Compound, Space group, Functional, Spectral reflectance R(λ) at 450 nm [%], Spectral reflectance R(λ) at 550 nm [%], Spectral reflectance R(λ) at 633 nm [%], Spectral reflectance R(λ) at 650 nm [%]
BaSr₂Au₄, "Immm, no. 71", r2SCAN, 43, 46, 45, 46
WPt, "Pmma, no. 51", r2SCAN, 52, 52, 55, 56
YZn₃Ga, "I4mm, no. 107", r2SCAN, 49, 48, 49, 50
HfPd₉In₂, "P4/mmm, no. 123", r2SCAN, 62, 65, 57, 57
Li₂PtAu₅, "I4/mmm, no. 139", r2SCAN, 53, 63, 67, 68
SrMnFeC₂, "I4̄m2, no. 119", r2SCAN, 34, 43, 44, 44
GdYAgIn, "F4̄3m, no. 216", r2SCAN, 52, 47, 47, 48
La₄Ag₂Au₅, "P2/m, no. 10", r2SCAN, 44, 55, 61, 62
HfPdIn, "P6̄2m, no. 189", r2SCAN, 50, 57, 53, 54
HfFeCo, "Imma, no. 74", r2SCAN, 57, 58, 60, 60
SrCa₁₄Mg, "P4/mmm, no. 123", r2SCAN, 69, 79, 80, 80
ordered CaZn₂In₀.₅Ga₁.₅, "P4̄m2, no. 115", r2SCAN, 53, 57, 54, 52